Simulation summary

Ir2RhAl3 (space group Cmmm) | optB88-vdW | ΔE_f: -0.93 eV per atom
monoclinic Bi2MgO6 (space group C2/m) | RPA@r2SCAN | ΔE_f: -1.21 eV per atom
tetragonal Zn3AuSc4 (space group P4/mmm) | PBEsol | ΔE_f: -0.51 eV per atom
HfV3B8 (space group P6/mmm) | r2SCAN | ΔE_f: -0.82 eV per atom
orthorhombic ZnMgSe2 (space group Pmn21) | r2SCAN | ΔE_f: -1.10 eV per atom
tetragonal WLaN2 (space group P4/mmm) | PBEsol | ΔE_f: -1.16 eV per atom
orthorhombic Zn2Pt3CdMg2 (space group Immm) | PBEsol | ΔE_f: -0.56 eV per atom
tetragonal Co2VNbSb2 (space group P-4m2) | TM | ΔE_f: -0.28 eV per atom